According to PBEsol+U, Li2BaTiO4 (I-42m) has an electron effective mass of 1.16 electron masses.

According to DFT-PBEsol, Mg5CdTeS2Se3 (Pmm2) has an electron effective mass of 0.28 electron masses.

According to DFT-r2SCAN, Ba4FeCuO6 (C2/m) (remark: doubtful: two programs disagree under PBEsol) has an electron effective mass of 4.63 electron masses.

According to TASK, scandium aluminate (Pm-3m) has an electron effective mass of 0.71 electron masses.

According to MS0, Mg3Zn2O5 (R-3m) has an electron effective mass of 0.31 electron masses.

At the DFT-HSE06 level, Sr2CaWO6 (C2/m) shows an electron effective mass of 0.95 electron masses.

According to optB88-vdW, IrSbTe (Pca21) has an electron effective mass of 0.67 electron masses.

According to MS0, YLuTa2O8 (C2) (remark: doubtful) has an electron effective mass of 1.46 electron masses.

At the DFT-r2SCAN level, SnPbSi2O8 (C2/m) shows an electron effective mass of 0.27 electron masses.

At the mBEEF level, LaInS3 (Pnma) shows an electron effective mass of 1.33 electron masses.

At the optB88-vdW level, Ag4TiTe4 (I-42m) shows an electron effective mass of 1.19 electron masses.

At the DFT-PBEsol level, CoTaO3 (R-3) (remark: doubtful: the gap is so narrow that the bands may be inverted) shows an electron effective mass of 1.49 electron masses.

At the DFT-r2SCAN level, Zn5SeTe4 (I-4) shows an electron effective mass of 0.11 electron masses.

According to TASK, SiBiSe3 (P-31m) has an electron effective mass of 0.46 electron masses.

According to DFT-r2SCAN, La2CSe (P63/mmc) (remark: doubtful: the gap is so narrow that the bands may be inverted) has an electron effective mass of 0.24 electron masses.

At the vdW-DF3-opt2 level, InScAl6N8 (P3m1) shows an electron effective mass of 0.47 electron masses.

At the optPBE-vdW level, ZrV2O4 (Imma) shows an electron effective mass of 1.02 electron masses.

At the DFT-HSE06 level, Ga2AlPSb2 (Imm2) shows an electron effective mass of 0.10 electron masses.

According to DFT (LDA), InAl2PAs2 (I-4m2) (remark: doubtful) has an electron effective mass of 0.12 electron masses.

According to r²SCAN+D3(BJ)-ATM+SOC, BeCdZn2Te4 (R3m) has an electron effective mass of 0.13 electron masses.

At the DFT-PBEsol level, MgZnCd2Te4 (Pm) shows an electron effective mass of 0.09 electron masses.

At the DFT-HSE06 level, SnSi2Ge2O9 (C2) (remark: doubtful) shows an electron effective mass of 1.78 electron masses.

According to DFT-PBEsol, SrCuAgGeS3Se (P1) has an electron effective mass of 0.24 electron masses.

At the DFT-PBEsol level, KAgO2 (C2/m) shows an electron effective mass of 0.82 electron masses.